{"compound": "SiSe2 (silicon diselenide)", "space_group": "P21/c", "method": "r2SCAN+rVV10", "average Bader volume per Si atom [Å3]": 8.4, "average Bader volume per Se atom [Å3]": 36.4}
{"compound": "Ag3Cu2Y3", "space_group": "P-62m", "method": "r2SCAN", "R(450 nm) [%]": 48, "R(550 nm) [%]": 48, "R(633 nm) [%]": 54, "R(650 nm) [%]": 54}
{"compound": "Al3Zn4AuBa2", "space_group": "P-4m2", "method": "r2SCAN", "Ba 5p PDOS per atom integrated over occupied states": 6.0, "occupied Ba 5p band centre relative to EF [eV]": -13.36, "Au 5d PDOS per atom integrated over occupied states": 9.8, "occupied Au 5d band centre relative to EF [eV]": -4.70, "Zn 3d PDOS per atom integrated over occupied states": 10, "occupied Zn 3d band centre relative to EF [eV]": -7.34}
{"compound": "U3Rb4Se10", "space_group": "I4/mmm", "method": "r2SCAN+rVV10", "nearest-neighbour bond length d(U–Se) [Å]": 2.60, "nearest-neighbour bond length d(Rb–Se) [Å]": 3.43}
{"compound": "InMoO4", "space_group": "Cmmm", "method": "r2SCAN+U", "nearest-neighbour bond length d(Mo–O) [Å]": 1.89, "nearest-neighbour bond length d(In–O) [Å]": 2.15}
{"compound": "C4H10CuN12", "space_group": "P21/c", "method": "r2SCAN+rVV10", "magnetization [T]": 0.051}
{"compound": "Zr3AsP2", "space_group": "P63/mmc", "method": "r2SCAN", "bandwidth of hyperbolic dispersion [eV]": 0.00, "average interband ε₂ between 800 and 2500 nm": 40}
{"compound": "Rh2ZrCa", "space_group": "P4/mmm", "method": "r2SCAN", "G-modulus [GPa]": 42.0, "modulus of elasticity in tension [GPa]": 112, "Poisson's coefficient ν": 0.33, "mass density [g/cm³]": 7.42, "incompressibility K [GPa]": 106, "universal anisotropy": 0.30}